Calculated properties

When the reaction of the F⁻ anion with Si(OH)<sub>2</sub>F–OSi(OH)<sub>3</sub> (model compound for SiO<sub>2</sub>) that cleaves the Si–O linkage in water (with 3 extra explicit water molecules and 1 M etchant, via an associative route) is calculated with PBE0-D3(BJ)/SMD//B3LYP-D4 (remark: this method missed its lab check), the free energy of activation ΔG<sub>act</sub> (25 °C, max. rise from reactants or any prior minimum) is 67.9 kJ/mol and the log10(k<sub>Eyring</sub>/s⁻¹) per bond at 25 °C with 1 mol/L etchant is 0.9.
When Ta(CH3)3 adsorbed on Si-terminated TaSi2(10-12) is calculated with rev-vdW-DF2 (remark: this method missed its lab check; the surface itself rearranges), the formation energy with Ta(s), CH<sub>4</sub>(g) and H<sub>2</sub>(g) as reference states is 1.55 eV.
We ran r2SCAN-D4/SMD//B3LYP-D4 on the aqueous Sn–O cleavage reaction between NH<sub>2</sub>OH (reacting at its O site) and Sn(OH)<sub>3</sub>-OSn(OH)<sub>3</sub> (a molecular model of SnO<sub>2</sub>) (3 additional explicit water molecules, 1 M etchant, alternative to the lowest pathway found, incoming group binds to the metal first) (remark: this method missed its lab check; the metal has fewer neighbors than in many solids, so may react far more easily than its film; the metal may hold too few waters; ωB97M-V's barriers on metals are below measured ones; forms with a further bridge, which can be much lower, were left out) and found that its free energy of activation ΔG<sub>act</sub> (25 °C, max. rise from reactants or any prior minimum) is 61.8 kJ/mol.
When gaseous Ru(acac)(CO)2 (name: (acetylacetonato)dicarbonylruthenium) is calculated with ωB97M-V//ωB97X-D3(BJ), the energy change of the cation on relaxation from the neutral geometry is -0.89 eV and the energy change on structural relaxation of the anion after vertical electron attachment is -0.15 eV.